Computed values

Crystal & System & Method & Remark & Energy of the reaction-path end point relative to the neutral dangling bond and H2O at infinite separation [eV] \\
\hline
near-interface Ge dangling bond with three Ge back-bonds at GeO2/Ge(001) & 1.5 Å into the Ge from interface 2, total charge 0, reaction: Ge• + H2O → Ge-OH + H & RPBE & one path at one site in one model; the end is hardly a minimum; not checked against measurements & 2.29 \\
dangling bond on a Si atom bonded to three O atoms, near the interface of nitrided SiO2 on Si0.75Ge0.25(110) strained to Si & 6.1 Å into the amorphous SiO2 from interface 1, total charge 0, reaction: Si• + H2O → Si-OH + H & HSE & one path at one site in one model; the bonds that change differ from those named; only one step of a longer route, starting from an intermediate; the products have a lower arrangement; not checked against measurements & -0.48 \\